Computed values

rearranged form of amorphous SiO2 with F, one impact of a neutral 5 eV H atom, incident along the normal, on a line that passes 0.56 Å from F 1.4 Å below the top and 0.92 Å from Si 2.3 Å below the top, slab at 0 K by r²SCAN molecular dynamics (remark: one trajectory, not a mean; a learned potential made the glass) → greatest recoil energy of any of the slab's F atoms 0.51 eV